DFT results

## Ni2Al (Cmc21)
DFT-LDA results
density of states within about 0.2 eV of the Fermi level: 0.719 states/eV per atom

## L11 PtPd
BLYP results
density of states within about 0.2 eV of the Fermi level: 2.176 states/eV per atom
mean Fermi velocity: 3.003 10⁵ m/s

## BaMg2Si2 (I4/mmm, No. 139)
SCAN+rVV10 results
density of states within about 0.2 eV of the Fermi level: 0.167 states/eV per atom

## TaAgZnIn (P4mm), on the lattice of ZrAgZnIn
HSE results
density of states within about 0.2 eV of the Fermi level: 0.316 states/eV per atom
mean Fermi velocity: 5.685 10⁵ m/s